Calculated properties

| Formula | Space group | System | Theory | Remark | Result | experiment |
|---|---|---|---|---|---|---|
| L11-ordered AuCu | - | Pt$_\text{Au}$, sublattice concentration 1/16 | r2SCAN meta-GGA | - | density of states within about 0.4 eV of the Fermi level 0.293 states/eV per atom | - |
| TiPdNiGa | F-43m | - | MVS | - | computed band gap 0.00 eV | - |
| TiMoSe3Te | P3m1 | neutral Te-on-Se antisite (site 3 of 3), 24-atom cell | DFT-LDA | - | density of states within about 0.4 eV of the Fermi level 0.384 states/eV per atom | - |
| CoI$_{3}$ | C2/m | nanosheet, N = 2 layers | revTPSS | - | ionization potential 5.49 eV | - |
| Ba$_{2}$Li$_{2}$S$_{5}$Zr | C2/m | (010) slab, t$_{film}$ = 4.0 Å | r2SCAN+rVV10 | - | surface energy 0.62 J/m2 | - |
| GePt$_{2}$ | P31m | - | r2SCAN meta-GGA | - | density of states within about 0.4 eV of the Fermi level 0.228 states/eV per atom | - |
| In$_{4}$Sb$_{3}$Se | I$\bar{4}$2m | Ge$_\text{Sb}$ (site 2 of 2), sublattice concentration 1/12 | r2SCAN+rVV10+SOC | - | density of states within about 0.4 eV of the Fermi level 0.259 states/eV per atom | - |
| ScRu2Bi | - | (110) film, about 9 Å thick, with Os for the outermost Ru | WC | doubtful | work function 3.76 eV | - |
| Cu6Zn | R-3 | (10-11) surface, 8.5 Å film | vdW-DF3-opt2 | - | work function 4.58 eV | - |
| ceria (cerium dioxide) | Fm$\bar{3}$m | neutral V$_\text{Ce}$, calculated in a cell of 48 atoms | DFT (PBEsol) | - | computed widest gap near the Fermi level 1.650 eV; computed gap between filled and empty levels 0.000 eV | undoped CeO2 (Fm-3m): band gap 3.19 eV |
| Ti2NbC2N | I4mm | neutral C interstitial, 30-atom cell | BEEF-vdW | - | density of states within about 0.4 eV of the Fermi level 0.355 states/eV per atom | - |
| Sr2Zn4GeSi3 | P-4m2 | neutral O interstitial, 30-atom cell | r2SCAN meta-GGA | - | largest shift of a host atom 0.455 Å | - |
| Mg4In5Ga | P4/mmm | - | PET-OMat-S (machine-learned potential) | - | volume 23.5 Å³/atom | - |
| Ag$_{5}$Al$_{6}$ | C2/m | (100) slab, t$_{film}$ = 9.3 Å | HISS | - | work function 4.13 eV | - |
| N$_{3}$TaZn$_{2}$ | Cmc2$_{1}$ | (100) slab, t$_{film}$ = 9.7 Å | HISS | doubtful: it includes the strain energy of another functional's geometry | surface energy 1.07 J/m2 | - |
| BaMgPt$_{2}$Zn | I$\bar{4}$m2 | neutral V$_\text{Mg}$, 25-atom simulation cell, with respect to the elemental phases | PET-MAD-S 1.6 (machine-learned potential) | - | formation energy 2.04 eV | - |
| trirutile O$_{6}$Ta$_{2}$V | - | Ge$_\text{O}$ (site 1 of 2), sublattice concentration 1/24 | r2SCAN meta-GGA | not the ground state | net spin moment of the cell 12 μB; largest spin moment on one atom 2.295 μB | - |
| Si8C7Ge | Pmm2 | neutral Si vacancy (site 4 of 6), 32-atom cell, from the pure elements | r2SCAN meta-GGA | - | formation energy 5.93 eV | - |
| NbSbZr | Pnma | neutral V$_\text{Zr}$, 24-atom simulation cell, with respect to the elemental phases | r2SCAN+D3(BJ)-ATM+SOC | doubtful: it includes the strain energy of another functional's geometry | formation energy 2.51 eV | - |
| FeS$_{6}$Ta$_{2}$ | C2/m | neutral V$_\text{Ta}$, calculated in a cell of 27 atoms | r2SCAN+rVV10 | - | density of states within about 0.4 eV of the Fermi level 0.195 states/eV per atom; spin polarisation near the Fermi level -25.18 %; net spin moment of the cell 7.004 μB; largest spin moment on one atom 2.454 μB | - |
| ScMnRuSi2 | I-4m2 | - | r2SCAN meta-GGA | - | volume 15.3 Å³/atom | - |
| K3MoO3F3 | R3 | Cl substituting for O, 1 in 12 | r2SCAN+rVV10 | doubtful: the result may have an error that comes from the set-up or the analysis | largest spin moment on one atom 0.503 μB | - |
| AlAs$_{2}$GaInN | P1 | - | PET-OMat-S (machine-learned potential) | - | energy of mixing from InAl2NAs2 and InGa2NAs2 in the Cm structure 11.67 meV/atom | - |
| Br$_{3}$CsK$_{2}$ | Immm | (010) slab, t$_{film}$ = 13.7 Å | DFT (PBEsol) | - | electron affinity 1.52 eV | - |
| Ca3Au8Si3 | P-1 | neutral Au vacancy (site 2 of 4), 28-atom cell | HISS | - | density of states within about 0.4 eV of the Fermi level 0.307 states/eV per atom | - |
| AuCuGa$_{2}$La | P4/nmm | - | HSE06 hybrid DFT | doubtful: it includes the strain energy of another functional's geometry | formation energy -0.61 eV/atom | - |
| YAl3O6 | - | (100) film, about 10 Å thick (on the ordered crystal's own axes), with In for the outermost Al | DFT (PBEsol) | doubtful: the cells may differ in a second way, such as a distortion that only some of them made, so their differences needn't come from the stated change | mean distance to the nearest neighbour 1.884 Å; height between the outermost atoms 8.718 Å | - |
| In5Al2As4Sb3 | Cm | neutral Al vacancy (next to 3 As and 1 Sb), 28-atom cell, from the pure elements | DFT-LDA | doubtful: it includes the strain energy of another functional's geometry | formation energy 3.21 eV | - |
| Cs2OsO2F4 | C2/m | - | SOGGA11-X | doubtful | computed widest gap near the Fermi level 5.650 eV | - |
| C$_{2}$MoU | Pnma | - | PET-OMat-S (machine-learned potential) | - | formation energy -0.41 eV/atom | - |
| Ir$_{2}$La$_{2}$Ni | Immm | - | MACE-MPA-0 (machine-learned potential) | - | formation energy -0.60 eV/atom | - |
| CSSc$_{2}$ | P6$_{3}$/mmc | (11$\bar{2}$0) slab, t$_{film}$ = 5.1 Å | r2SCAN+rVV10 | - | computed band gap 0.61 eV | - |